r2SCAN+U gives BaMn2(PO4)2 (I41/acd) a m* of holes parallel to the (001) plane of 3.0 m_0 and a hole effective mass along c of 8.9 m_0. r2SCAN+rVV10 gives triclinic I2S2Zr (P-1) a hole mass mh at 18 degrees from [1−1−1] of 1.0 m_0, a hole mass mh at 25 degrees from [1−11] of 1.9 m_0 and a hole mass mh at 19 degrees from [11−1] of 11 m_0. r2SCAN+rVV10 gives orthorhombic I3O2Rb7 (Cmmm) a hole effective mass along c of 0.52 m_0 and a m*h,a of 7.9 m_0. DFT (r2SCAN) gives glaserite-type K3O8V2Yb a m* of holes parallel to the (001) plane of 12 m_0. r2SCAN+rVV10 predicts that K2MgCdSb2 (P-4m2) has a m* of holes parallel to the (001) plane of 0.31 m_0. r2SCAN+rVV10 gives monoclinic C5H4O2N2 (P21/m) a hole eff. mass (11° from ab-plane normal) of 5.8 m_0, a hole effective mass along b of 23 m_0 and a hole eff. mass (11° from a) of 27 m_0. r2SCAN+rVV10 predicts that monoclinic AmGeRbS4 (P21) has a hole effective mass along b of 1.9 m_0 and a m*h,a of 26 m_0. DFT (r2SCAN) predicts that orthorhombic B14NaSc (Imma) has a m*h,a of 0.71 m_0, a hole effective mass along c of 0.72 m_0 and a hole effective mass along b of 0.78 m_0. r2SCAN+rVV10 gives triclinic Cl6NpSe4 (P-1) a hole mass mh at 15 degrees from [01−1] of 8.4 m_0, an effective hole mass along a direction tilted 25° from the normal to the b–c plane of 12 m_0 and a hole mass mh at 6 degrees from [1−1−1] of 21 m_0. r2SCAN+rVV10 predicts that monoclinic C6H4Ag2AsNO6 (P21) has a hole effective mass along b of 0.79 m_0 and a m*h,a of 2.1 m_0. r2SCAN+rVV10 gives Rb2Bi2US6 (C2/m) a m*h,a of 8.4 m_0. r2SCAN+rVV10 predicts that monoclinic Cl4Cs2S2U (C2/m) has a hole mass mh at 3 degrees from [101] of 6.2 m_0, a hole effective mass along b of 19 m_0 and an effective mass of holes at 22° to the c-axis of 25 m_0. DFT (r2SCAN) gives rosiaite-type strontium metaantimonate a m* of holes parallel to the (001) plane of 8.2 m_0 and a hole effective mass along c of 3.1 m_0. r2SCAN+rVV10 predicts that rhombohedral CdIn4P4S (R3m) has a m* of holes parallel to the (001) plane of 0.47 m_0 and a hole effective mass along c of 20 m_0. r2SCAN+U gives tetragonal As4Ba2Fe2O11 (I4/mcm) a m* of holes parallel to the (001) plane of 12 m_0 and a hole effective mass along c of 0.81 m_0. r2SCAN+rVV10 predicts that triclinic S2SeSiTl2 (P-1) has a hole eff. mass (5° from a) of 0.31 m_0, a hole effective mass at 20° from the normal to the ac plane of 2.7 m_0 and a hole mass mh at 18 degrees from [01−1] of 3.4 m_0. DFT (r2SCAN) gives monoclinic CrNaS4Sn (Pm) a hole effective mass along b of 0.43 m_0, a hole eff. mass (2° from a) of 5.3 m_0 and a hole eff. mass (2° from ab-plane normal) of 32 m_0. DFT (r2SCAN) gives trigonal CaNpO6Ti (P-31c) a hole effective mass along c of 39 m_0. r2SCAN+U gives monoclinic Ba2CuF14Fe2Zn (C2/c) a hole effective mass along b of 24 m_0. DFT (r2SCAN) predicts that Hf2ON2 (P21/c) has a hole mass mh at 19 degrees from [10−1] of 0.55 m_0, a hole effective mass along b of 0.89 m_0 and a hole mass mh at 17 degrees from [101] of 1.4 m_0. DFT (r2SCAN) gives ZnScInS4 (Imma) a m*h,a of 0.33 m_0, a hole effective mass along c of 1.5 m_0 and a hole effective mass along b of 3.6 m_0. r2SCAN+rVV10 gives tetragonal ammonium tetrafluoroaluminate (P42/mbc) a m* of holes parallel to the (001) plane of 4.7 m_0 and a hole effective mass along c of 4.8 m_0. DFT (r2SCAN) predicts that orthorhombic cesium nitrate (Pmmn) has a hole effective mass along c of 4.0 m_0 and a hole effective mass along b of 9.2 m_0. r2SCAN+U gives monoclinic iron phosphate (Pc) a hole effective mass along b of 6.1 m_0 and a hole mass mh at 10 degrees from [101] of 15 m_0.